LaInAl (space group P-6m2, no. 187) was studied in PET-OMat-S (machine-learned potential) (remark: without LO-TO splitting), where its top zone-centre optical mode equals 256 cm-1.
Within PET-OMAD-S (machine-learned potential), AgAl8 (space group I4/mmm) (remark: without LO-TO splitting) is found to have a top zone-centre optical mode of 281 cm-1.
Within PET-OMat-S (machine-learned potential), ScInMnSe3 (space group Cmcm) (remark: not the ground state; without LO-TO splitting) is found to have a top zone-centre optical mode of 268 cm-1.
Within GGA-PBEsol, Pb₄SnS₃Se₂ (space group Imm2, no. 44) (remark: without LO-TO splitting) is found to have a top zone-centre optical mode of 220 cm-1.
Within GGA-PBEsol, La₂PtCuGe₄ (space group Amm2, no. 38) (remark: without LO-TO splitting) is found to have a top zone-centre optical mode of 249 cm-1.
IrRh₂Pt (space group P4/mmm, no. 123) was studied in GGA-PBEsol (remark: without LO-TO splitting), where its top zone-centre optical mode equals 229 cm-1.
La2BiS (space group R-3m) was studied in GGA-PBEsol (remark: without LO-TO splitting), where its top zone-centre optical mode equals 221 cm-1.
Within MACE-MPA-0 (machine-learned potential), AgCu₇ (space group I4/mmm, no. 139) (remark: without LO-TO splitting) is found to have a top zone-centre optical mode of 223 cm-1.